First-principles data

With r²SCAN+U, we obtain for Fe$_{10}$O$_{11}$F$_9$ (#1) an energy offset ΔE to the next same-spin valence band of 0.13 eV.

Calculations on C$_8$H$_6$Br$_3$NO (#29) with r²SCAN+rVV10 yield an avg. Bader charge (C) of 0.22 e, an avg. Bader charge (H) of 0.14 e, an avg. Bader charge (O) of -1.23 e, an avg. Bader charge (N) of -1.34 e and an avg. Bader charge (Br) of -0.02 e.

Calculations on the zirconium fluoride ZrF$_4$ (#141) with r²SCAN shifted to the HSE06 gap yield a direct absorption onset at α = 1 μm⁻¹ of 8.35 eV, a calculated optical absorption onset relative to E$_g$ of 0.29 eV, a direct absorption onset at α = 10 μm⁻¹ of 8.88 eV, a linear absorption coefficient (direct transitions, 589 nm) of 0.00 per μm and an ideal solar cell efficiency for a 0.5 μm thick absorber with direct absorption only of 0.0 %.

With DFT (r2SCAN), we obtain for the strontium magnesium antimonide Sr$_2$Mg$_2$Sb$_3$ (#12) an electronic band gap at the r2SCAN level without SOC of 0.56 eV.

With DFT (r2SCAN), we obtain for Zr2Fe3Ni (P63/mmc) a ratio of absorption cross-section to particle volume for a small sphere suspended in water at wavelengths of 400 to 700 nm of 12 μm²/μm³ and a ratio of absorption cross-section to particle volume for a small sphere suspended in water at wavelengths of 700 to 1350 nm of 3.2 μm²/μm³.

Calculations on Mg3Al5 (P63/mmc) with DFT (r2SCAN) yield a plasma frequency ω$_p$ of 5.09 eV, a v$_F$,rms of 7.71 ×10⁵ m/s, a ρ$_0$ × λ of 15.7 ×10⁻¹⁶ Ω m², a min. plasma freq. of 5.06 eV, a ħω_p (max) of 5.15 eV and a resistivity scaling figure of merit ρλ for the best axis of 15.6 ×10⁻¹⁶ Ω m².

Calculations on AuTlSb (Pna21) with r²SCAN+rVV10 yield a ρλ along the worst axis of 87.5 ×10⁻¹⁶ Ω m².

Calculations on 2H-CuGaO$_2$ with DFT (r2SCAN) yield a conduction-band density-of-states effective mass of 0.50 m0, an effective density of states at the conduction band edge at 300 K of 8.9e+18 per cm³, a CB1–CB2 separation of 1.29 eV, a hole effective mass of 2.9 m0, an effective hole mass for density of states calculations of 20 m0 and an effective density of states for holes at T = 300 K of 2.3e+21 per cm³.

Calculations on Ti3Ir2Au (P4/mmm) with DFT (r2SCAN) yield an ε$_2$^inter(3 eV) of 19 and an ε$_2$^inter(5 eV) of 13.

With DFT (r2SCAN), we obtain for CaCuSi (I41md) a plasma frequency ω$_p$ of 4.63 eV, a v$_F$,rms of 6.85 ×10⁵ m/s, a ρ$_0$ × λ of 16.1 ×10⁻¹⁶ Ω m², a min. plasma freq. of 4.47 eV, a ħω_p (max) of 4.94 eV and a resistivity scaling figure of merit ρλ for the best axis of 16.0 ×10⁻¹⁶ Ω m².

Calculations on BaInGe$_2$S$_6$ (#15) with r²SCAN+rVV10 yield an elastic stiffness constant C$_{44}$ of 16.5 GPa, an elastic stiffness constant C$_{55}$ of 21.3 GPa, an elastic stiffness constant C$_{66}$ of 13.5 GPa, an elastic stiffness constant C$_{15}$ of -1.5 GPa, an elastic stiffness constant C$_{25}$ of 0.0 GPa and an elastic stiffness constant C$_{35}$ of -1.4 GPa.

Calculations on SbTeSe3 (P21/m) with r²SCAN+rVV10 yield a ratio of absorption cross-section to particle volume for a small sphere suspended in water at wavelengths of 400 to 700 nm of 7.6 μm²/μm³ and a ratio of absorption cross-section to particle volume for a small sphere suspended in water at wavelengths of 700 to 1350 nm of 3.6 μm²/μm³.

With DFT (r2SCAN), we obtain for Er3O2F5 (Pnma) an elastic stiffness constant C$_{44}$ of 33.6 GPa, an elastic stiffness constant C$_{55}$ of 82.0 GPa and an elastic stiffness constant C$_{66}$ of 57.4 GPa.

With r²SCAN+rVV10, we obtain for the silver gold telluride AgAu$_2$Te$_4$ (#88) a plasma frequency ω$_p$ of 2.04 eV, a v$_F$,rms of 3.26 ×10⁵ m/s, a ρ$_0$ × λ of 42.1 ×10⁻¹⁶ Ω m², a min. plasma freq. of 1.14 eV, a ħω_p (max) of 2.37 eV and a resistivity scaling figure of merit ρλ for the best axis of 31.8 ×10⁻¹⁶ Ω m².

With DFT (r2SCAN), we obtain for intermetallic MgNbCo$_2$ (#225) an average Bader volume of Mg of 5.0 Å3, an average Bader volume of Nb of 15.7 Å3 and an average Bader volume of Co of 17.6 Å3.

Calculations on the strontium platinum phosphide Sr$_3$Pt$_2$P$_4$ (#12) with DFT (r2SCAN) yield a real relative permittivity (n² − k²) at 633 nm of 7.5 and an imaginary permittivity ε″ at 633 nm of 9.2.